First-principles data

Q: What does PET-OMat-S (machine-learned potential) give for neutral I on the In site (I(In)) in K2NaInI4 (space group P2/m) (vs. pure elements, 32 atoms/cell)?
A: The formation energy E_f is 1.16 eV.

Task: estimate the hybrid DFT (HSE06) result for neutral Mg on the Ru site (Mg(Ru)) in Mg2RuH6 (space group Fm-3m) (72-atom supercell).
Answer: calculated widest gap in the density of states around EF 3.722 eV and calculated electronic gap between occupied and empty levels 3.722 eV

Task: estimate the AM05 result for a neutral B vacancy in Ba2SrB2O6 (space group C2/m) (33-atom cell).
Answer: total spin magnetic moment of the cell 3 Bohr magnetons and maximum site-projected spin moment 1.029 Bohr magnetons

Task: estimate the optB88-vdW result for RhCu5Al6 (0 1 0) (space group Cmmm) (18.9 Å thick).
Answer: workfunction 4.76 eV

Q: What does r2SCAN+D3(BJ)-ATM give for Sr4Hf2Ti2O11 (space group Pm) (remark: doubtful: it includes the strain energy of another functional's geometry)?
A: The mixing enthalpy with respect to Pmm2 Sr4Ti4O11 and Pmm2 Sr4Hf4O11 is 18.01 meV per atom.

Q: What does DFT (r2SCAN) give for a neutral vacancy on the Ti sublattice (V(Ti)) (site 2 of 4) in Ti3NbC2N2 (space group Pm) (32-atom supercell)?
A: The electronic density of states near the Fermi level (within about 0.4 eV) is 0.287 states/eV per atom.

Q: What does DFT-PBEsol give for a neutral W vacancy (site 2 of 2) in TaW4Ir5 (space group P4/mmm) (40-atom cell, from the pure elements)?
A: The formation energy E_f is 3.27 eV.

Q: What does DFT (r2SCAN) give for Ca4Sb2N (1 0 0) (space group I4/mmm) (7.1 Å thick)?
A: The workfunction is 3.47 eV.

Task: estimate the DFT-PBEsol result for Li4IrO4 (1 0 1) (space group I4/m) (9.8 Å thick) (remark: not the ground state).
Answer: conduction band minimum below the vacuum level 3.64 eV

Task: estimate the DFT (r2SCAN) result for Ta2AgPd3Cu2 (space group I4/mmm) (remark: doubtful).
Answer: mixing enthalpy with respect to P4/mmm TaAg2Cu and P4/mmm TaPd2Cu 0.996 meV per atom

Q: What does optB88-vdW give for Sb substituting for Ge in Zr5Ge3 (space group P63/mcm) (1 in 12) (remark: doubtful: it includes the strain energy of another functional's geometry)?
A: The ΔE_sub is 0.47 eV.

Task: estimate the hybrid DFT (HSE06) result for MnPd4Cu4 (1 0 0) (space group I4/mmm) (7.9 Å thick) (remark: doubtful: it includes the strain energy of another functional's geometry).
Answer: E_surf 1.70 J/m^2

Task: estimate the hybrid DFT (HSE06) result for SrCuMnTe3 (0 1 0) (space group P2_1/m) (4.1 Å thick).
Answer: conduction band minimum below the vacuum level 4.97 eV

Task: estimate the HLE17 result for ordered Mg0.5Cd0.5S (1 0 0) (space group P-4m2) (14.2 Å thick).
Answer: ionization potential (IP) 7.49 eV

Q: What does DFT (r2SCAN) give for Zn6S5Se (space group R3)?
A: The average volume per atom is 20.1 Å3/atom.

Q: What does hybrid DFT (HSE06) give for phenacite-type Ge3N4 (0001) (7.7 Å thick)?
A: The E_surf is 2.32 J/m^2.

Q: What does AM05 give for the neutral Te self-interstitial (Te(i)) in BaFeTeO6 (space group P312) (vs. pure elements, 27 atoms/cell) (remark: doubtful: it includes the strain energy of another functional's geometry)?
A: The formation energy E_f is 4.23 eV.

Task: estimate the vdW-DF3-opt2 result for a freestanding sheet of TaPdTe2 (space group P2_1/c) (1 ML).
Answer: workfunction 4.56 eV

Q: What does PET-OMat-S (machine-learned potential) give for a neutral vacancy on the Mo sublattice (V(Mo)) (site 2 of 5) in WMo11 (space group Immm) (supercell of 24 atoms, under tungsten-rich conditions)?
A: The formation energy E_f is 3.06 eV.

Task: estimate the hybrid DFT (HSE06) result for a B substitutional on Pt (B(Pt)) in cooperite (PtS) (1 in every 16 substituted) (remark: doubtful).
Answer: total spin magnetic moment of the cell 0.256 Bohr magnetons and maximum site-projected spin moment 0.101 Bohr magnetons

Task: estimate the PET-OMat-S (machine-learned potential) result for an As substitutional on Te (As(Te)) (site 6 of 7) in CdHg6Te7 (space group Cm) (1 in every 21 substituted).
Answer: ΔE_sub 0.87 eV

Q: What does PET-OMat-S+D3(BJ) (machine-learned potential) give for La3Au3As2PH3 (space group R3)?
A: The average volume per atom is 17.8 Å3/atom.

Q: What does DFT (r2SCAN) give for a Bi substitutional on Ni (Bi(Ni)) in PdNiGe (space group P4/nmm) (1 in every 8 substituted)?
A: The lattice parameter along the a axis is 3.731 angstrom, the unit-cell parameter c is 6.262 angstrom, the average distance from the impurity site to the 8 nearest atoms is 2.763 angstrom and the change in cell volume per atom is 7.663 %.

Q: What does r2SCAN+D3(BJ) give for NbMo2S2Se4 (space group Cm)?
A: The average volume per atom is 20.0 Å3/atom.

Task: estimate the DFT-PBEsol result for ZrCrAlC (space group P-6m2).
Answer: transverse sound velocity vt of the polycrystalline aggregate 3.884 km/s and ΘD (elastic) 532.4 K

Task: estimate the hybrid DFT (HSE06) result for a neutral vacancy on the Sn sublattice (V(Sn)) (site 2 of 2) in a sheet of NbSn3S8 (36-atom supercell).
Answer: electronic density of states near the Fermi level (within about 0.4 eV) 0.197 states/eV per atom

Task: estimate the hybrid DFT (HSE06) result for a Cu substitutional on Nb (Cu(Nb)) in C15 NbCo2 (1 in every 8 substituted).
Answer: electronic density of states near the Fermi level (within about 0.4 eV) 0.427 states/eV per atom, degree of spin polarisation around EF 10.29 %, total spin magnetic moment of the cell 35.28 Bohr magnetons and maximum site-projected spin moment 2.253 Bohr magnetons

Q: What does hybrid DFT (HSE06) give for Sn5CdSe6 (space group C2/m)?
A: The calculated Eg is 0.37 eV.

Q: What does DFT (r2SCAN) give for BaCaCoN2 (space group C2/m)?
A: The net magnetization is 0.40 Bohr magnetons per atom.

Task: estimate the hybrid DFT (HSE06) result for the (100) surface of WTaAs3 (space group C2/m) (22.1 Å film).
Answer: workfunction 4.94 eV

Task: estimate the MGGAC result for a Ta substitutional on Zn (Ta(Zn)) in ilmenite-type ZnSiO3 (1 in every 8 substituted).
Answer: total spin magnetic moment of the cell 3.007 Bohr magnetons and maximum site-projected spin moment 1.774 Bohr magnetons

Task: estimate the PBEsol+DMFT result for the (110) surface of Nb2CN (space group Cmc21) (4.1 Å film).
Answer: maximum PM-phase persistent d-shell moment 0.124 Bohr magnetons, maximum equal-time d-shell moment 1.647 Bohr magnetons and m*/m_band 1.105